DFT results

formula & space group & system & functional & remark & result \\
\hline
intermetallic Sr$_{3}$Mg$_{4}$In$_{4}$ (001) surface & Immm & 2 Mg termination above In and, on the other side, Sr termination above SrIn$_{2}$ & r²SCAN & - & mean specific surface energy 0.73 J/m2; isotropic part of the mean tensile surface stress 0.4 N/m \\
LaVGe3 & P63/mmc & (0001) surface, ending in LaGe3 over V and, on the other side, ending in V over LaGe3 & r²SCAN & - & mean specific surface energy 1.29 J/m2; isotropic part of the mean tensile surface stress -0.2 N/m \\
M'-type LuTaO$_{4}$ & - & antisite Lu on the Ta sublattice & r²SCAN with HSE06 band edges & further charges may be stable & zero-phonon line (ZPL) for electron capture at q = -1 4.00 eV; reorganization energy for electron capture by the q = -1 defect 1.00 eV; average phonon energy ⟨ħω⟩ for electron trapping at a defect of charge -1 49 meV; Huang–Rhys factor S (lower bound, electron capture, q = -1) 20.5; classical barrier height E$_{b}$ for radiationless electron capture at defect charge -1 2.27 eV; emission peak energy for radiative electron capture in charge state -1 3.01 eV \\
Cu2MoSe4 & I-42m & - & HSE & - & calculated E$_{g}$ (monolayer) 1.65 eV \\
Hg$_{4}$CdTeSe$_{4}$ (1110) surface & I$\bar{4}$m2 & Hg$_{4}$CdTeSe$_{4}$ termination above Hg$_{4}$CdTeSe$_{4}$ & r²SCAN+rVV10 & - & Te surface-atom displacement along the outward normal, referenced to the slab center 0.47 Å; Cd surface-atom displacement along the outward normal, referenced to the slab center -0.68 Å \\
Mg4ZnO5 & C2/m & Zn vacancy & r²SCAN with HSE06 band edges & further charges may be stable & (-1/-2) double acceptor level above the valence band 1.50 eV; (-1/-2) double acceptor level below the conduction band 3.90 eV \\
cobalt titanium sulfide (CoTi$_{2}$S$_{4}$) & C2/m & Co–Ti exchange defect, charge: 0 & r²SCAN & - & energy required to interchange two atoms on nearby lattice sites 0.91 eV \\
In$_{6}$W$_{0.25}$Te$_{0.75}$O$_{12}$ & R$\bar{3}$ & statistically disordered mixed crystal & r²SCAN & - & average W–O nearest-neighbor distance 1.93 Å; average Te–O nearest-neighbor distance 1.94 Å \\